DFT results

Q: What does HSE06 give for the Ti-H pair (Ti$_{Al}$–H$_{i}$) in wurtzite aluminum nitride (space group P6$_3$mc) (charge -2, spin 1, about Cs symmetry, nucleus: Al with 4 N at 1.84 to 1.93 Å, 3.04 Å from the atom with the most spin, mean of 2 alike)?
A: The aluminum-27 nuclear quadrupole coupling eQV_zz/h is -6.24 MHz, the asymmetry parameter η is 0.49, the local spin population from Voronoi analysis is 0.027 electrons, the spin-up minus spin-down p occupation in the atom's PAW sphere is 0.004 electrons and the d-orbital spin population in the atom's PAW sphere is 0.005 electrons.

Task: estimate the r2SCAN+rVV10 result for wurtzite GaN with Li on 4.17% of the cation sites and Ta on 4.17% of the cation sites (stress-free, one quasi-random Ga44Li2Ta2N48 cell, lowest unconstrained path found for polarization reversal in 48 formula units) (remark: not checked against measurements).
Answer: polarization switching barrier 106.2 meV per formula unit